Simulation summary

GGA-PBEsol predicts that trigonal MoN₂Ti (P3̄m1) has an average DOS within approximately ±0.2 eV of the Fermi level of 0.282 states/eV per atom and a mean carrier speed at the Fermi energy of 3.431 10⁵ m/s.
r²SCAN+SOC gives the (100) tetragonal IrNb₂Si₂ surface (P4/mbm) (6.1 Å film) a γ_surf of 2.38 J/m².
GGA-PBEsol predicts that a Zr_U center in cubic AgCu₄U (F4̄3m) (1 in 4) (remark: not the ground state) has an a-axis lattice constant of 6.995 Å, an average distance from the impurity site to the 16 nearest atoms of 2.908 Å and a per-atom volume change ΔV/V0 of -1.628 %.
r²SCAN gives a 2D form of Hf₃S₄Se₆Ti₂ an E_vac − E_CBM of 5.43 eV.